DFT results

Calculations on W on Ti's site in rutile TiO2 (P42/mnm) (net spin 1 μB at charge +1 and 2 μB at charge 0) with DD-r²SCAN (remark: depends on the cell's size; such values missed their lab check) yield an E_rel (q = +1, from the q = 0 geometry) of 0.86 eV, a Huang–Rhys factor S for relaxation in charge state +1 from the geometry of charge state 0 of 16, an effective mode energy in charge state +1, one-dimensional +1/0 configuration coordinate of 47 meV and an effective mode energy in charge state 0, one-dimensional +1/0 configuration coordinate of 40 meV.
Calculations on O-site C complexed with a H interstitial defect in bixbyite In2O3 (spin magnetic moments of 1 and 0 μB in charge states +2 and +1, respectively) with r²SCAN (remark: it has rearranged away from the named sites; one charge is never the lowest (negative U); such values missed their lab check) yield an E_rel (q = +2, from the q = +1 geometry) of 0.89 eV, a Huang–Rhys factor S for relaxation in charge state +2 from the geometry of charge state +1 of 27, an effective mode energy in charge state +2, one-dimensional +2/+1 configuration coordinate of 28 meV and an effective mode energy in charge state +1, one-dimensional +2/+1 configuration coordinate of 29 meV.
With r²SCAN, we obtain for N on O's site in rhombohedral LaAlO3 (R-3c) (net spin 1 μB at charge +2 and 2 μB at charge +1, in a metastable form at charge +1) (remark: one charge is never the lowest (negative U); a lower electronic state was found; such values missed their lab check) an E_rel (q = +2, from the q = +1 geometry) of 1.36 eV, a Huang–Rhys factor S for relaxation in charge state +2 from the geometry of charge state +1 of 50, an effective mode energy in charge state +2, one-dimensional +2/+1 configuration coordinate of 23 meV, an effective mode energy in charge state +1, one-dimensional +2/+1 configuration coordinate of 21 meV and an emission FWHM at 0 K for hole capture in charge state +1 of 0.51 eV.
Calculations on As-site S complexed with a H interstitial defect in GaAs (N↑ − N↓ equivalent to 0 μB at q = +2 and 1 μB at q = +1, higher-lying local minimum at q = +1) with HSE06 (remark: one charge is never the lowest (negative U); the pair isn't bound at some charges; such values missed their lab check) yield an E_rel (q = +2, from the q = +1 geometry) of 0.40 eV, a Huang–Rhys factor S for relaxation in charge state +2 from the geometry of charge state +1 of 20, an effective mode energy in charge state +2, one-dimensional +2/+1 configuration coordinate of 20 meV, an E_rel (q = +1, from the q = +2 geometry) of 0.33 eV, a Huang–Rhys factor S for relaxation in charge state +1 from the geometry of charge state +2 of 18 and an effective mode energy in charge state +1, one-dimensional +2/+1 configuration coordinate of 18 meV.
With HSE06, we obtain for a substitutional Bi atom complexed with a substitutional S atom in Ge (spin magnetic moments of 0 and 1 μB in charge states +1 and 0, respectively) (remark: it has rearranged away from the named sites; one charge is never the lowest (negative U); from an extrapolated curve; such values missed their lab check) an E_rel (q = 0, from the q = +1 geometry) of 0.22 eV and a Huang–Rhys factor S for relaxation in charge state 0 from the geometry of charge state +1 of 23.
With HISS, we obtain for interstitial Ni in monoclinic HfO2 (P21/c) (net spin 0 μB at charge +2 and 1 μB at charge +1) (remark: a lower electronic state was found; such values missed their lab check) an E_rel (q = +2, from the q = +1 geometry) of 1.47 eV, a Huang–Rhys factor S for relaxation in charge state +2 from the geometry of charge state +1 of 27, an effective mode energy in charge state +2, one-dimensional +2/+1 configuration coordinate of 49 meV, an E_rel (q = +1, from the q = +2 geometry) of 1.48 eV, a Huang–Rhys factor S for relaxation in charge state +1 from the geometry of charge state +2 of 30 and an effective mode energy in charge state +1, one-dimensional +2/+1 configuration coordinate of 44 meV.
With DD-r²SCAN, we obtain for Ga-site Pd in β-Ga2O3 (No. 12) (on Ga bonded to 6 O at 2.00 Å on average, magnetization 0 μB per cell at charge +1 and 1 μB per cell at charge 0) (remark: such values missed their lab check) an E_rel (q = +1, from the q = 0 geometry) of 1.28 eV, a Huang–Rhys factor S for relaxation in charge state +1 from the geometry of charge state 0 of 23, an effective mode energy in charge state +1, one-dimensional +1/0 configuration coordinate of 51 meV, an E_rel (q = 0, from the q = +1 geometry) of 1.31 eV, a Huang–Rhys factor S for relaxation in charge state 0 from the geometry of charge state +1 of 27 and an effective mode energy in charge state 0, one-dimensional +1/0 configuration coordinate of 44 meV.
Calculations on Mg-site Re in MgO (spin magnetic moments of 2 and 1 μB in charge states +1 and 0, respectively) with HISS (remark: such values missed their lab check) yield an E_rel (q = +1, from the q = 0 geometry) of 1.27 eV, a Huang–Rhys factor S for relaxation in charge state +1 from the geometry of charge state 0 of 15, an effective mode energy in charge state +1, one-dimensional +1/0 configuration coordinate of 79 meV, an E_rel (q = 0, from the q = +1 geometry) of 1.28 eV, a Huang–Rhys factor S for relaxation in charge state 0 from the geometry of charge state +1 of 16 and an effective mode energy in charge state 0, one-dimensional +1/0 configuration coordinate of 78 meV.
With HSE06, we obtain for a Te self-interstitial in CdTe (spin magnetic moments of 0 and 1 μB in charge states +2 and +1, respectively) (remark: the same atoms are lower as another defect; from an extrapolated curve; such values missed their lab check) an E_rel (q = +2, from the q = +1 geometry) of 0.76 eV.
Calculations on an oxygen divacancy in ordered Hf0.5Zr0.5O2 (No. 7) (O sites coordinated by 2 Hf + 1 Zr (mean bond 2.11 Å) and by 2 Hf + 2 Zr (mean bond 2.19 Å), magnetic moment 1 μB for q = +3 and 0 μB for q = +2, q = +3 in its metastable geometry) with HISS (remark: one charge is never the lowest (negative U); the pair isn't bound at some charges; such values missed their lab check) yield an E_rel (q = +3, from the q = +2 geometry) of 1.07 eV, a Huang–Rhys factor S for relaxation in charge state +3 from the geometry of charge state +2 of 30, an effective mode energy in charge state +3, one-dimensional +3/+2 configuration coordinate of 30 meV, an E_rel (q = +2, from the q = +3 geometry) of 1.04 eV, a Huang–Rhys factor S for relaxation in charge state +2 from the geometry of charge state +3 of 28 and an effective mode energy in charge state +2, one-dimensional +3/+2 configuration coordinate of 30 meV.
With DD-r²SCAN, we obtain for In-site W complexed with a Zn vacancy defect in InGaZnO4 (No. 10) (cation-ordered structure, In site coordinated by 6 O, average distance 2.19 Å, total magnetic moment 1 μB for q = +2 and 0 μB for q = +1) (remark: such values missed their lab check) an E_rel (q = +2, from the q = +1 geometry) of 1.16 eV, a Huang–Rhys factor S for relaxation in charge state +2 from the geometry of charge state +1 of 44, an effective mode energy in charge state +2, one-dimensional +2/+1 configuration coordinate of 22 meV, an E_rel (q = +1, from the q = +2 geometry) of 1.59 eV, a Huang–Rhys factor S for relaxation in charge state +1 from the geometry of charge state +2 of 45 and an effective mode energy in charge state +1, one-dimensional +2/+1 configuration coordinate of 32 meV.
Calculations on C on O's site next to interstitial H in alpha-Al2O3 (R-3c) (net spin 1 μB at charge -2 and 0 μB at charge -3) with DD-r²SCAN (remark: one charge is never the lowest (negative U); the pair isn't bound at some charges; such values missed their lab check) yield an E_rel (q = -2, from the q = -3 geometry) of 2.34 eV, a Huang–Rhys factor S for relaxation in charge state -2 from the geometry of charge state -3 of 41, an effective mode energy in charge state -2, one-dimensional -2/-3 configuration coordinate of 52 meV, an E_rel (q = -3, from the q = -2 geometry) of 2.61 eV, a Huang–Rhys factor S for relaxation in charge state -3 from the geometry of charge state -2 of 47 and an effective mode energy in charge state -3, one-dimensional -2/-3 configuration coordinate of 51 meV.